DFT results

dielectric-dependent r²SCAN hybrid on r²SCAN geometries run on SiC in F-43m, interstitial B at the Si core of the 90° Shockley partial, Burgers vector 1/6⟨112⟩, line along ⟨110⟩, glide plane (111), core structure: glide set, with the double-period reconstruction, one defect per 12.3 Å of line (remark: the same calculation in r2SCAN missed its lab check in Si) finished: defect–dislocation binding energy at midgap EF, q = +1 at the core and q = +3 in the bulk, positive for attraction = 2.83 eV
dielectric-dependent r²SCAN hybrid on r²SCAN geometries run on GaAs in F-43m, #216, interstitial Li at the Ga core of the 60° perfect dislocation, Burgers vector 1/2⟨110⟩, line along ⟨110⟩, glide plane (111), core structure: glide set, with a 5/7 ring and a single period, one defect per 16.0 Å of line (remark: the same calculation in r2SCAN missed its lab check in Si; includes the potential of a charged line, which depends on the cell) finished: binding energy to the dislocation in charge state +1 (positive = attractive) = 0.05 eV
r2SCAN run on InP in F-43m, #216, P vacancy sitting at the In core of a Lomer edge dislocation, Burgers vector 1/2⟨110⟩, line along ⟨110⟩, glide plane (001), core structure: 5/7 ring, one defect per 16.7 Å of line (remark: this method missed its lab check in Si; includes the potential of a charged line, which depends on the cell; the crystal between the cell's cores is strongly sheared) finished: binding energy to the dislocation in charge state +1 (positive = attractive) = 1.98 eV
r2SCAN run on Si in Fd-3m, Cd on Si's site at the 30° Shockley partial, Burgers vector 1/6⟨112⟩, line along ⟨110⟩, glide plane (111), core structure: glide set, with its core atoms paired along the line, one defect per 15.4 Å of line (remark: this method missed its lab check) finished: binding energy to the dislocation (positive = attractive) at a Fermi level 0.14 eV above the VBM = 1.24 eV, binding energy to the dislocation (positive = attractive) at a Fermi level 0.73 eV above the VBM = 0.85 eV
HSE06 on r²SCAN geometries run on GaN in P63mc, #186, Sc substituting for Ga at an a-type threading edge dislocation (TED), Burgers vector 1/3⟨11-20⟩, line along [0001], glide plane (1-100), core structure: 8 ring, one defect per 10.4 Å of line (remark: the same calculation in r2SCAN missed its lab check in Si; the clean core has a lower form, which was corrected for; the core shifts or is rebuilt, so it depends on the defects' spacing) finished: binding energy to the dislocation (positive = attractive) at a Fermi level 0.65 eV above the VBM = 1.71 eV, binding energy to the dislocation (positive = attractive) at a Fermi level 2.84 eV above the VBM = 1.71 eV
HSE06 on r²SCAN geometries run on GaSb in F-43m, #216, Fe_Ga substitutional defect at a 30° Shockley partial with Ga core, Burgers vector 1/6⟨112⟩, line along ⟨110⟩, glide plane (111), core structure: glide set, with its core atoms paired along the line, one defect per 17.3 Å of line (remark: the same calculation in r2SCAN missed its lab check in Si; includes the potential of a charged line, which depends on the cell; an electronic state is unsure) finished: binding energy to the dislocation in charge state -1 (positive = attractive) = 0.15 eV
r2SCAN run on AlN in P63mc, #186, Li_i at the mixed-type threading dislocation (b = a+c), 1/3⟨11-23⟩(1-100) slip system, dislocation line along [0001], lowest-energy core configuration found, 1 defect per 10.0 Å of dislocation length (remark: this method missed its lab check in Si; the core shifts or is rebuilt, so it depends on the defects' spacing; may not be converged with the cell's size) finished: defect–dislocation binding energy at midgap EF, q = 0 at the core and q = +1 in the bulk, positive for attraction = 1.85 eV, binding energy to the dislocation in charge state +1 (positive = attractive) = 1.29 eV